We ran HISS on HfCo3B [#221] and found that its longitudinal speed of sound in a polycrystal is 6.259 km/s, its transverse speed of sound in a polycrystal is 3.439 km/s and its elastic Debye temperature is 516.1 K.